Computed values

Compound & Space group & System & Functional & Remark & Result \\
\hline
GaAlNAs & P3m1 & - & DFT-LDA & doubtful: differences from other cells or methods may come from unequal k-meshes, smearings or other settings & lowest optical phonon frequency at Γ (imaginary shown as negative) 92.03 1/cm \\
AlH3 & R-3c & - & PET-MAD-S 1.6+D3(BJ) (machine-learned potential) & - & lowest optical phonon frequency at Γ (imaginary shown as negative) 310.9 1/cm \\
ordered SnZr$_{0.5}$Ti$_{0.5}$O$_3$ & Amm2 & - & DFT (PBE) & - & lowest optical phonon frequency at Γ (imaginary shown as negative) -74.59 1/cm \\
zinc-blende BP & F-43m & -2% uniaxial strain along [110] & CHGNet 0.3.0 (machine-learned potential) & - & lowest optical phonon frequency at Γ (imaginary shown as negative) 526.2 1/cm \\
NdCoNi$_2$B$_4$ & Pm & - & SevenNet-l3i5 (machine-learned potential) & - & lowest optical phonon frequency at Γ (imaginary shown as negative) 111.8 1/cm \\
ordered GaP$_{0.5}$As$_{0.5}$ & P-4m2 & - & PET-OMAD-S (machine-learned potential) & - & lowest optical phonon frequency at Γ (imaginary shown as negative) 64.72 1/cm \\
PtCo$_3$Si$_4$ & R3 & - & GFN1-xTB (tight binding) & - & lowest optical phonon frequency at Γ (imaginary shown as negative) 92.84 1/cm \\
SnSi$_5$ & P3m1 & - & PBE+rVV10L & - & lowest optical phonon frequency at Γ (imaginary shown as negative) 63.65 1/cm \\
ordered Hf$_{0.5}$Zr$_{0.5}$O$_2$ & P-4m2 & - & DFT-LDA & - & lowest optical phonon frequency at Γ (imaginary shown as negative) 116.6 1/cm \\
KNaSe & Pnma & - & DFT (PBEsol) & - & lowest optical phonon frequency at Γ (imaginary shown as negative) 67.97 1/cm; orientationally averaged electronic relative permittivity ε$_r$,∞ 4.091; zero-frequency electronic refractive index (directional average) 2.023 \\
ordered Hg$_{0.5}$Cd$_{0.5}$Se & P3m1 & sheared by +4.5% between the [1-100] and [0001] axes & PET-OMAD-S+D3(BJ) (machine-learned potential) & - & lowest optical phonon frequency at Γ (imaginary shown as negative) 18.92 1/cm \\
Al3PAsSb & P3m1 & -2% uniaxial strain along [11-20] & PET-OMAD-S+D3(BJ) (machine-learned potential) & - & lowest optical phonon frequency at Γ (imaginary shown as negative) 48.59 1/cm \\
A15 Nb$_3$Pt & - & under 4 GPa pressure & PET-OMat-S (machine-learned potential) & - & lowest optical phonon frequency at Γ (imaginary shown as negative) 107.5 1/cm \\
fluorite-type CoSi$_2$ & - & (001) plane strained biaxially by -2% & SevenNet-l3i5 (machine-learned potential) & - & lowest optical phonon frequency at Γ (imaginary shown as negative) 276.6 1/cm \\
Be$_3$CdS$_3$Se & R3m & constrained to the Be$_3$ZnS$_3$Se lattice & DFT (PBEsol) & - & lowest optical phonon frequency at Γ (imaginary shown as negative) 31.26 1/cm; orientationally averaged electronic relative permittivity ε$_r$,∞ 6.228; zero-frequency electronic refractive index (directional average) 2.495 \\
GaAl$_2$As$_3$ & P3m1 & - & DFT (r2SCAN) & - & lowest optical phonon frequency at Γ (imaginary shown as negative) 64.07 1/cm \\